crystal, system, method, remark, "segregation energy from the ninth to the top atomic layer, negative if favourable [eV]"
Cl-covered Ge(001)-2×1, "neutral Se atom on Ge's site, 1.28 nm² cell", HSE06-D3(BJ)//r2SCAN+rVV10, r2SCAN+rVV10 missed its lab check; includes a rearrangement of the surface; other bonds change too, -1.34